| crystal | symmetry | functional | relative mass increase Δm/m_0 for the first Si uptake step [%] |
|---|---|---|---|
| MgZnTi2O6 | P-1 | r²SCAN | 5.0 |